bare Si(100) p(2×2) surface with tilted dimers, Cl atom (bonded to Si of the surface; one of 2 alike) of reacted MoCl5 (split into Cl3Mo (on Si) and 2 × Cl (on Si)), coverage 0.85 × 10¹⁴ cm⁻²
functional: PBEsol ΔSCF on r²SCAN+rVV10 geometries
remark: its lab check passed, but had no case like this; other products may be lower
core-level Cl 2p3/2 binding energy (from the vacuum level of the adsorbate-free surface, calibrated to one measured line): 203.96 eV

a-Si<sub>3</sub>N<sub>4</sub> with NH<sub>2</sub> and NH (reconstructed) + 1.7 HF nm⁻², recoil ejection of Si(NH2)2 from the surface, whole Si(NH<sub>2</sub>)<sub>2</sub> group kicked along the outward surface normal, 2 Si–N bonds to the surface, group's Si atom 1.98 Å below the topmost atom, 1.16 nm² cell, 0 K
functional: r²SCAN+rVV10 on r²SCAN geometries
remark: not checked against measurements; a learned potential made the glass
frozen-atom removal energy (to take neutral Si(NH2)2 far away with every atom frozen): 9.19 eV

amorphous SiO2 with 4.1 OH per nm², reaction O-H* + O-SiF3* → (O)2SiF2* + HF (later ligand exchange; following O-H* + SiF4 → O-SiF3* + HF; the grafted Si is bonded to one O of the surface), 1.45 nm² cell
functional: r²SCAN+rVV10
remark: this method missed its lab check on barriers; a higher saddle may lie on the way; one patch of a glass that a learned potential made
activation barrier: 0.89 eV
reverse barrier (from the adsorbed products): 0.51 eV

hydrogenated amorphous carbon (a-C:H) with 36% H (modelled as C96H54), reaction C=C + HCl → C(Cl)-CH of one molecule with one C=C bond, lowest found in a search over such bonds
functional: rev-vdW-DF2 on r²SCAN+rVV10 geometries
remark: the same calculation in r2SCAN+rVV10 missed its lab check on reaction energies; the glass is a bond-switching model
reaction energy (from the free gas and the empty glass, negative if favourable): -1.54 eV